We ran DFT-r2SCAN on CrCuSrSe3 in P21/m, #11 and found that its effective electron mass in the b direction is 0.97 m_e, its electron mass 3° off the c-axis is 4.6 m_e and its effective electron mass at 3° to the a* axis is 33 m_e.
We ran DFT-r2SCAN on CsSO3Cl in P21/c and found that its effective electron mass at 16° to the a* axis is 1.8 m_e, its effective electron mass in the b direction is 3.4 m_e and its electron mass 16° off the c-axis is 12 m_e.
We ran DFT-r2SCAN on ScDy3Li4S8 in R-3m, #166 and found that its electron mass m* in the basal (ab) plane is 0.56 m_e and its c-axis electron effective mass is 0.85 m_e.
When WCl3 in P1, #1 is calculated with r2SCAN+U+rVV10, the electron effective mass me* (4° off the b-axis) is 5.0 m_e, the me* at 19° from a is 21 m_e and the electron effective mass at 4° from the normal to the ab plane is 30 m_e.
When BaIn2ThTe4 in P2/m is calculated with r2SCAN+rVV10, the effective electron mass in the b direction is 0.36 m_e, the electron m* at 17° relative to [101] is 1.4 m_e and the electron m* at 15° relative to [10−1] is 3.5 m_e.
We ran r2SCAN+U on V2Co2O7 in P21/c, #14 and found that its electron mass 3° off the c-axis is 10 m_e and its effective electron mass in the b direction is 22 m_e.
We ran r2SCAN+rVV10 on TiF4 in C2/c, #15 and found that its electron mass 4° off the c-axis is 7.2 m_e, its effective electron mass in the b direction is 8.9 m_e and its effective electron mass at 4° to the a* axis is 24 m_e.
We ran r2SCAN+rVV10 on NaTl3Np2Te6 in C2/m and found that its electron m* at 10° relative to [10−1] is 5.1 m_e, its effective electron mass in the b direction is 8.4 m_e and its electron m* at 15° relative to [101] is 11 m_e.
When SnPbF6 in R-3, #148 is calculated with DFT-r2SCAN, the electron mass m* in the basal (ab) plane is 0.75 m_e and the c-axis electron effective mass is 0.64 m_e.
We ran r2SCAN+rVV10 on ZnB2F8 in C2/c, #15 and found that its electron mass 2° off the c-axis is 0.71 m_e, its effective electron mass in the b direction is 0.90 m_e and its effective electron mass at 2° to the a* axis is 1.0 m_e.
When ZnVMoO4 in C2/c is calculated with r2SCAN+U, the me* at 9° from a is 2.0 m_e, the effective electron mass in the b direction is 2.1 m_e and the electron effective mass at 9° from the normal to the ab plane is 11 m_e.
We ran DFT-r2SCAN on La2SiO5 in C2/c, #15 and found that its me* at 15° from a is 1.1 m_e, its electron effective mass at 15° from the normal to the ab plane is 1.4 m_e and its effective electron mass in the b direction is 1.5 m_e.
We ran DFT-r2SCAN on KSr2TaO5 in Immm and found that its conduction-band effective mass along a is 1.8 m_e, its c-axis electron effective mass is 1.9 m_e and its effective electron mass in the b direction is 3.4 m_e.
We ran r2SCAN+U on CoCa2O4 in P21/c, #14 and found that its effective electron mass in the b direction is 25 m_e and its effective electron mass at 26° to the a* axis is 47 m_e.
When PuLa3O4Cl4 in Pmm2, #25 is calculated with DFT-r2SCAN, the conduction-band effective mass along a is 5.1 m_e, the effective electron mass in the b direction is 17 m_e and the c-axis electron effective mass is 40 m_e.
We ran DFT-r2SCAN on Sc2SeS2 in Immm, #71 and found that its conduction-band effective mass along a is 0.27 m_e, its c-axis electron effective mass is 0.76 m_e and its effective electron mass in the b direction is 1.6 m_e.